Crystal & Space group & Functional & Result \\
\hline
C₆FeKN₃O₃ & R-3 & r²SCAN+rVV10 & number of electrons in occupied 3p states per K atom 6.0; occupied K 3p band centre relative to the VBM -9.97 eV; number of electrons in occupied 3d states per Fe atom 6.8; occupied Fe 3d band centre relative to the VBM -1.67 eV; number of electrons in occupied 2p states per C atom 2.3; occupied C 2p band centre relative to the VBM -3.75 eV \\
Ca₆InO₈ & Fm-3m & DFT (r2SCAN) & absorption cross section per unit volume of a small sphere in water from 400 to 700 nm 6.5 μm²/μm³; absorption cross section per unit volume of a small sphere in water from 700 to 1350 nm 2.7 μm²/μm³ \\
SeY₂ & P-3m1 & r²SCAN+rVV10 & shear modulus of elasticity 38.5 GPa; Young's modulus of elasticity 95.9 GPa; Poisson's ratio 0.24; calculated density 5.13 g/cm3; B 62.2 GPa; universal elastic anisotropy index 0.98 \\
Cr₈Cu₃MnSe₁₆ & R3m & DFT (r2SCAN) & C11 116 GPa; C12 60.0 GPa; C13 57.9 GPa; C33 119 GPa; C44 27.8 GPa; C14 -1.6 GPa \\
ZrGaH & Pnma & DFT (r2SCAN) & ρλ along the worst axis 43.0 ×10⁻¹⁶ Ω m² \\
FeGeO₆Sb & P-31c & hybrid DFT (HSE06) & calculated band gap 3.52 eV \\
CaPtSb & Pnma & DFT (r2SCAN) & reflection dip wavelength λ_dip 600 nm; R at the reflectance dip 34 % \\
Hf6Fe5Ga & Immm & DFT (r2SCAN) & EFG tensor eigenvalue Vzz for Ga -0.76 ×10²¹ V/m²; asymmetry parameter η of the Ga EFG tensor 0.25; magnitude of CQ(Ga) 3.16 MHz; highest Ga NQR frequency 1.60 MHz \\
MgPtZr₂ & P4mm & DFT (r2SCAN) & absorption cross section per unit volume of a small sphere in water from 400 to 700 nm 15 μm²/μm³; absorption cross section per unit volume of a small sphere in water from 700 to 1350 nm 3.7 μm²/μm³ \\
Cr₂InNa₃Se₆ & C2/m & DFT (r2SCAN) & average on-site plus induced spin moment μs per Cr 3 Bohr magnetons \\
CuCo₂O₄ (copper cobaltite) & I4₁/amd & r²SCAN+U & mh (∥ ab) 2.8 m0; m*h,∥c 7.4 m0 \\
AuP₂Sr₂ & C2/m & r²SCAN+rVV10 & plasma energy 0.81 eV; vF,rms 3.91 ×10⁵ m/s; λ × ρ0 339 ×10⁻¹⁶ Ω m²; lowest plasma frequency ωp 0.42 eV; plasma frequency along the direction where it is highest 1.09 eV; ρλ product along the best axis 220 ×10⁻¹⁶ Ω m² \\
Ag₆Au₂Pd & C2/m & DFT (r2SCAN) & density of states at the Fermi level 0.26 per eV per atom \\
InMg₅Sr₆ & Cmmm & DFT (r2SCAN) & imaginary dielectric function ε2 (interband only) at 0.5 eV 64; imaginary dielectric function ε2 (interband only) at 0.75 eV 25; imaginary dielectric function ε2 (interband only) at 1 eV 14; imaginary dielectric function ε2 (interband only) at 1.25 eV 13; imaginary dielectric function ε2 (interband only) at 1.5 eV 12; imaginary dielectric function ε2 (interband only) at 2 eV 13 \\
Gd2MgTl & Fm-3m & DFT (r2SCAN) & absorption cross section per unit volume of a small sphere in water from 400 to 700 nm 16 μm²/μm³; absorption cross section per unit volume of a small sphere in water from 700 to 1350 nm 4.6 μm²/μm³ \\
C13H15O4P & P21 & r²SCAN+rVV10 & electron m* (∥ b) 1.6 m0; electron effective mass at 2° from the a axis 8.7 m0 \\